Calculated properties

YScSi2O7 (C2) / r2SCAN (remark: signs depend on the cell's orientation) / d14: -3.6 pC/N / d16: -1.9 pC/N / d21: -0.9 pC/N / d22: 1.7 pC/N / d23: 1.4 pC/N / d25: -2.7 pC/N
Ag₂MnSnS₄ (#82) / r2SCAN and HSE06 (remark: signs depend on the cell's orientation) / d14: 18.1 pC/N / d15: -1.2 pC/N / d31: -0.1 pC/N / d36: 9.5 pC/N